{"formula": "normal spinel Al2MgO4", "case": "arsenic interstitial defect", "xc": "HSE", "remark": "a lower state may be missing; an unsure finite-size correction; the host's gap may be too narrow; this method missed its lab check", "(5+/3+) CTL above the VBM [eV]": 1.81, "(5+/3+) CTL below the CBM [eV]": 5.38}
{"formula": "wurtzite AlN", "sg": "#186", "case": "substitutional phosphorus on the aluminum site", "xc": "G₀W₀@r2SCAN + r2SCAN relaxation energies", "remark": "the host's gap may be too narrow; not converged with the cell's size; not checked against measurements", "(0/2-) CTL above the VBM [eV]": 5.14}
{"formula": "rutile GeO2", "case": "substitutional molybdenum on the germanium site, most stable configuration of each charge state", "xc": "r²SCAN", "remark": "not checked against measurements", "(+/0) CTL above the VBM [eV]": 1.77, "rate of change with pressure of E_T − E_V for the (+1/0) level [meV/GPa]": 8, "pressure coefficient of E_C − ε(+1/0) [meV/GPa]": 43}
{"formula": "HfZrO4", "sg": "P21", "case": "Y on Zr's site, an ordered alloy", "xc": "r2SCAN with HSE06 band edges + a polaron self-interaction correction", "remark": "a charge may not be stable; less sure for a partly filled d or f shell; the host's gap may be too narrow; the carriers probably lie mostly on the host's atoms; this method missed its lab check", "(0/-) CTL above the VBM [eV]": 0.76, "(0/-) CTL below the CBM [eV]": 4.94}
{"formula": "HfO4Si", "sg": "#141", "case": "substitutional boron on the silicon site, most stable configuration of each charge state", "xc": "HSE", "remark": "not checked against measurements", "(0/-) CTL above the VBM [eV]": 1.17, "rate of change with pressure of E_T − E_V for the (0/-1) level [meV/GPa]": -4, "pressure coefficient of E_C − ε(0/-1) [meV/GPa]": 29}
{"formula": "4H-SiC", "sg": "P63mc", "case": "Er on C's site, on the 2a site with 4 Si neighbours at a mean 1.89 Å", "xc": "G₀W₀@r2SCAN + r2SCAN relaxation energies", "remark": "a charge may not be stable; an unsure finite-size correction; the host's gap may be too narrow; not converged with the cell's size; not checked against measurements; 4f levels left out", "(5+/4+) CTL above the VBM [eV]": -0.04}
{"formula": "m-HfO2", "case": "hydrogen interstitial defect, most stable configuration of each charge state", "xc": "DD-r2SCAN", "remark": "not checked against measurements", "(+/-) CTL above the VBM [eV]": 4.52, "rate of change with pressure of E_T − E_V for the (+1/-1) level [meV/GPa]": 15, "pressure coefficient of E_C − ε(+1/-1) [meV/GPa]": -7}
{"formula": "vacancy of Se beside a vacancy of Se across the layer in free-standing monolayer 2H-WSe2", "xc": "dielectric-dependent range-separated hybrid r2SCAN", "remark": "such values missed their lab check", "(0/-) CTL above the VBM [eV]": 1.90, "(0/-) CTL below the CBM [eV]": 0.68, "(0/-1) charge transition level relative to the vacuum level [eV]": -3.87, "(-/2-) CTL above the VBM [eV]": 2.75, "(-/2-) CTL below the CBM [eV]": -0.17, "(-1/-2) charge transition level relative to the vacuum level [eV]": -3.02}
{"formula": "adatom of F on the Se face of free-standing Janus 2H-MoSSe monolayer", "xc": "rev-vdW-DF2", "remark": "such values missed their lab check", "(+/0) CTL above the VBM [eV]": -0.04, "(+/0) CTL below the CBM [eV]": 1.65, "(+1/0) charge transition level relative to the vacuum level [eV]": -5.90, "(0/-) CTL above the VBM [eV]": 0.49, "(0/-) CTL below the CBM [eV]": 1.12, "(0/-1) charge transition level relative to the vacuum level [eV]": -5.37}
{"formula": "ScAl7N8", "sg": "Cm", "case": "interstitial O, an ordered alloy", "xc": "r2SCAN with HSE06 band edges", "remark": "a lower state may be missing; a charge may not be stable; the carriers may be the host's own; the host's gap may be too narrow", "(2+/+) CTL above the VBM [eV]": 0.13, "(2+/+) CTL below the CBM [eV]": 5.22}
{"formula": "cubic O3Sc2", "sg": "#206", "case": "substitutional indium on the scandium site, at the 8a Wyckoff position with 6 O nearest neighbours, average distance 2.12 Å", "xc": "HSE", "remark": "the host's gap may be too narrow", "(0/2-) CTL above the VBM [eV]": 5.28, "(0/2-) CTL below the CBM [eV]": 0.43}
{"formula": "α-Al2O3", "sg": "R-3c", "case": "Fe on Al's site, net spin 2 μB at charge +1 and 3 μB at charge 0, in a metastable form at charge 0", "xc": "DD-r2SCAN", "remark": "a lower electronic state was found", "(+/0) CTL above the VBM [eV]": 2.55, "(+/0) CTL below the CBM [eV]": 7.60}
{"formula": "wurtzite ZnO", "sg": "P63mc", "case": "vacancy of O, net spin 0 μB at charge +2 and 1 μB at charge +1", "xc": "HISS", "remark": "one charge is never the lowest (negative U); this method missed its lab check", "(2+/+) CTL above the VBM [eV]": 2.55, "(2+/+) CTL below the CBM [eV]": 0.91}
{"formula": "sinoite (N2OSi2)", "case": "substitutional lanthanum on the silicon site", "xc": "r2SCAN with HSE06 band edges", "remark": "less sure for a partly filled d or f shell; an unsure finite-size correction; a charge may not be stable; the host's gap may be too narrow; this method missed its lab check", "(2-/3-) CTL above the VBM [eV]": 6.23, "(2-/3-) CTL below the CBM [eV]": 0.39}
{"formula": "bixbyite In2O3", "case": "gold interstitial defect", "xc": "HSE", "remark": "a lower state may be missing; spin-orbit coupling matters here, and is left out; less sure for a partly filled d or f shell; a charge may not be stable; the host's gap may be too narrow; this method missed its lab check", "(3+/2+) CTL above the VBM [eV]": 0.76, "(3+/2+) CTL below the CBM [eV]": 1.85, "(2+/+) CTL above the VBM [eV]": 0.78, "(2+/+) CTL below the CBM [eV]": 1.82}
{"formula": "diamond cubic Si", "sg": "#227", "case": "chlorine interstitial defect, total magnetization (μB): 0 for q = +1, 1 for q = 0", "xc": "HSE", "remark": "depends on the cell's size", "(+/0) CTL above the VBM [eV]": 1.07, "(+/0) CTL below the CBM [eV]": 0.07}